HSE06 gives an O atom (bonded to 1 B at 1.36 Å and 1 Si at 1.63 Å with an angle of 141°; bonded to the added B; 1.7 Å into the amorphous SiO2 from the interface) at a Si dangling bond (backed by two O and one Si) with B in place of the Si (charge 0; 1.0 Å into the amorphous SiO2 from the interface) in a stack of SiO2-on-silicon system with (110) substrate orientation (remark: one small model of the interface) a net charge on O from ground-state IAO population analysis of -0.67 e.
HSE06 gives an O atom (bonded to 2 Ge at 1.75 to 1.76 Å with an angle of 121°; 2.1 Å from the defect's centre; 0.7 Å into the amorphous GeO2 from the interface) at a Ge dangling bond (backed by two O and one Ge) with added F (charge 0; 1.7 Å into the amorphous GeO2 from the interface) in a stack of GeO2/Ge(001) stack (structure 2) (remark: one small model of the interface) a net charge on O from ground-state IAO population analysis of -0.81 e.
HSE06 gives an O atom (bonded to 1 Si at 1.62 Å and 1 Hf at 2.11 Å with an angle of 100°; 4.8 Å from the defect's centre; 0.8 Å into the amorphous SiO2 from the interface) at an O vacancy with 2 La in place of Hf and Zr beside it (charge -2; 0.8 Å into the orthorhombic Hf0.5Zr0.5O2 from the interface) in a stack of o-Hf0.5Zr0.5O2(100) on a-SiO2 (remark: one small model of the interface; the alloy is an ordered stand-in) a net charge on O from ground-state IAO population analysis of -0.86 e.
HSE06 predicts that an O atom (bonded to 1 H at 1.02 Å, 1 Si at 1.67 Å and 1 In at 2.20 Å; bonded to the added H; 1.7 Å into the amorphous SiO2 from the interface) at an O vacancy with added H (charge +1; 1.3 Å into the amorphous SiO2 from the interface) in a stack of non-crystalline SiO2 layer over a non-crystalline InGaZnO4 underlayer (remark: one small model of the interface; includes a wider rearrangement of the stack; atoms move off their sites; the passivant doesn't stay bonded at the defect; a lower structure may be missing) has a net charge on O from ground-state IAO population analysis of -0.81 e.
HSE06 gives an O atom (bonded to 3 Al at 1.79 to 1.92 Å; 2.7 Å from the defect's centre; 5.4 Å into the amorphous Al2O3 from the other interface) at an O vacancy with added F (charge +1; 5.1 Å into the amorphous Al2O3 from the interface) in a stack of non-crystalline Al2O3 layer over a non-crystalline In3GaZn2O8 underlayer (remark: one small model of the interface) a net charge on O from ground-state IAO population analysis of -0.88 e.
HSE06 predicts that an O atom (bonded to 3 Hf at 2.03 to 2.16 Å; 4.6 Å from the defect's centre; 4.4 Å into the amorphous HfO2 from the interface) at a Si dangling bond (backed by three Si) with added O (charge -1; 0.1 Å into the amorphous HfO2 from the interface) in a stack of HfO2-on-silicon system with (001) substrate orientation (remark: one small model of the interface) has a net charge on O from ground-state IAO population analysis of -0.77 e.
HSE06 predicts that an O atom (bonded to 4 Al at 1.89 to 2.13 Å; 2.6 Å from the defect's centre; 1.9 Å into the amorphous Al2O3 from the interface) at an O vacancy (charge 0; 1.9 Å into the amorphous Al2O3 from the interface) in a stack of non-crystalline Al2O3 layer over a non-crystalline InGa3Zn2O8 underlayer (remark: one small model of the interface) has a net charge on O from ground-state IAO population analysis of -0.86 e.
HSE06 predicts that an O atom (bonded to 2 Si at 1.55 to 1.68 Å with an angle of 146°; 2.4 Å from the defect's centre; 6.4 Å into the amorphous SiO2 from the other interface) at an O vacancy (charge +2; 5.9 Å into the amorphous SiO2 from the interface) in a stack of non-crystalline Al2O3 layer over a non-crystalline SiO2 underlayer (remark: one small model of the interface) has a net charge on O from ground-state IAO population analysis of -0.86 e.
HSE06 on HSE06+D3(BJ) geometries gives an O atom (bonded to 1 H at 0.98 Å and 2 Al at 1.78 to 1.94 Å; bonded to the added H; 1.1 Å into the amorphous Al2O3 from the interface) at a regular Sn-Al bond with added H (charge +1; 0.3 Å into the SnO from the interface) in a stack of a-Al2O3-coated SnO(001) (remark: one small model of the interface; the passivant doesn't stay bonded at the defect; the named bond stays whole, and another breaks) a net charge on O from ground-state IAO population analysis of -0.78 e.
HSE06 predicts that an O atom (bonded to 2 Si at 1.64 Å with an angle of 122°; 6.2 Å from the defect's centre; 3.8 Å into the amorphous SiO2 from the interface) at interstitial H (charge +1; 0.1 Å into the amorphous SiO2 from the interface) in a stack of nitrided SiO2 on 4H-SiC(11-20) (remark: one small model of the interface) has a net charge on O from ground-state IAO population analysis of -0.91 e.
HSE06 gives an O atom (bonded to 1 Si at 1.67 Å and 2 Hf at 2.15 to 2.21 Å; 2.3 Å from the defect's centre; 0.5 Å into the amorphous SiO2 from the SiO2/HfO2 interface nearest the channel's upper face) at an O vacancy (charge +1; spin moment 1 μB; 1.5 Å into the amorphous HfO2 from the SiO2/HfO2 interface nearest the channel's upper face) in a stack of HfO2/SiO2 on Si(110) (remark: one small model of the interface) a net charge on O from ground-state IAO population analysis of -0.85 e.
HSE06 predicts that an added O atom (bonded to 1 O at 1.45 Å, 1 Ga at 1.87 Å and 1 In at 2.29 Å; 5.3 Å into the amorphous InGaZnO4 from the interface) at interstitial O (charge 0; 5.3 Å into the amorphous InGaZnO4 from the interface) in a stack of non-crystalline Al2O3 layer over a non-crystalline InGaZnO4 underlayer (remark: one small model of the interface; includes a wider rearrangement of the stack) has a net charge on O from ground-state IAO population analysis of -0.45 e.